* Pt2Ga3 on AlN(000-1): r2SCAN with HSE06 band edges (remark: this method failed its lab check) electron barrier 2.89 eV, hole barrier 2.72 eV
* ScAu/InP(100) stack: r2SCAN with HSE06 band edges (remark: this method failed its lab check) electron barrier 0.12 eV, hole barrier 1.21 eV
* ZrSi2-type HfGe2(010) on cubic CdS(100): r2SCAN+rVV10 with HSE06 band edges (remark: this method failed a lab check: a barrier's change between two metals on one substrate) electron barrier 0.79 eV, hole barrier 1.32 eV
* film of Pt(111) on Ga2O3(010) (β-gallia structure): r2SCAN+rVV10 with HSE06 band edges electron barrier 1.64 eV [observed: Pt on Ga2O3 (β): Schottky barrier for electrons = 1.39 eV (single crystal, (100) face, 298 K, I-V thermionic emission)]
* tetragonal Hf2Si(001) on cubic SiC2N4(100): r2SCAN+rVV10 with HSE06 band edges (remark: this method failed a lab check: a barrier's change between two metals on one substrate) electron barrier 2.57 eV, hole barrier 3.00 eV
* Cr3Si/4H-SiC(000-1) stack: r2SCAN with HSE06 band edges (remark: this method failed its lab check) electron barrier 1.18 eV, hole barrier 1.95 eV
* Im-3m Fe(110) on Pnma LaLuO3(100): r2SCAN+rVV10 with HSE06 band edges (remark: this method failed a lab check: a barrier's change between two metals on one substrate) electron barrier 2.73 eV, hole barrier 3.82 eV
* substitutional As on the Ge site at the TiGe2(010)/Ge(001) interface, impurity sheet density 1.24×10¹⁴ cm⁻²: r2SCAN meta-GGA (remark: the Fermi level reaches a band edge; an idealized interface; this method failed its lab check) electron barrier 0.32 eV, hole barrier 0.03 eV
* film of Ir(111) on CaTiO3(001) (orthorhombic perovskite structure): r2SCAN+rVV10 with HSE06 band edges electron barrier 0.62 eV
* cubic ScPd3(111) on rhombohedral CaPtF6(01-12): r2SCAN+rVV10 with HSE06 band edges (remark: this method failed a lab check: a barrier's change between two metals on one substrate) electron barrier 1.52 eV, hole barrier 3.12 eV
* monoclinic ZrTe3(001) on triclinic Ca2V2O7(001): r2SCAN+rVV10 with HSE06 band edges (remark: this method failed a lab check: a barrier's change between two metals on one substrate) electron barrier 1.73 eV, hole barrier 2.78 eV
* Mo/AlGaN2(10-10) stack: r2SCAN with HSE06 band edges (remark: this method failed its lab check) electron barrier 1.84 eV, hole barrier 2.35 eV
* IrSi on ZnSe(001): r2SCAN with HSE06 band edges (remark: this method failed a lab check: a barrier's change between two contacts on one III–V crystal; this method failed a lab check: a barrier's change between two nitrides or other such compounds on Si or Ge) electron barrier 2.02 eV, hole barrier 0.27 eV
* Ni2P on 6H-SiC(000-1): r2SCAN with HSE06 band edges (remark: this method failed its lab check) electron barrier 1.48 eV, hole barrier 1.43 eV
* ScCu2Ga/CdZnTe2(001) stack: r2SCAN with HSE06 band edges (remark: this method failed its lab check) electron barrier 0.52 eV, hole barrier 0.96 eV
* K/InP(110) stack: r2SCAN with HSE06 band edges (remark: this method failed a lab check: a barrier's change between two contacts on one III–V crystal; this method failed a lab check: a barrier's change between two nitrides or other such compounds on Si or Ge) electron barrier 0.22 eV, hole barrier 1.12 eV
* hexagonal NbSe2(0001) on orthorhombic TlF3(010): r2SCAN+rVV10 with HSE06 band edges (remark: this method failed a lab check: a barrier's change between two metals on one substrate) electron barrier -0.27 eV, hole barrier 3.51 eV
* NbN/4H-SiC(000-1) stack: r2SCAN with HSE06 band edges (remark: this method failed its lab check) electron barrier 1.23 eV, hole barrier 1.90 eV
* D0a TaNi3(010) on cubic Li2AgSb(110): r2SCAN+rVV10 with HSE06 band edges (remark: this method failed a lab check: a barrier's change between two metals on one substrate) electron barrier 0.86 eV, hole barrier -0.20 eV
* hexagonal Ru(0001) on cubic BeSe(111)A: r2SCAN+rVV10 with HSE06 band edges (remark: this method failed a lab check: a barrier's change between two metals on one substrate) electron barrier 1.26 eV, hole barrier 2.08 eV
* a-Al0.8Y0.2O1.29N0.14–4H-SiC interface: r2SCAN with hybrid band edges (remark: a learned potential made the glass; this method failed a lab check: barrier for electrons) electron barrier 0.935 eV
* cubic ScPt3(100) on tetragonal Ca4As2O(001): r2SCAN+rVV10 with HSE06 band edges (remark: this method failed a lab check: a barrier's change between two metals on one substrate) electron barrier 0.63 eV, hole barrier 1.23 eV
* I4/mcm Zr2Ni(101) on I-42d CuGaSe2(101): r2SCAN+rVV10 with HSE06 band edges (remark: this method failed a lab check: a barrier's change between two metals on one substrate) electron barrier 0.31 eV, hole barrier 1.05 eV
* NiZn/6H-SiC(000-1) stack: r2SCAN with HSE06 band edges (remark: this method failed its lab check) electron barrier 0.87 eV, hole barrier 2.04 eV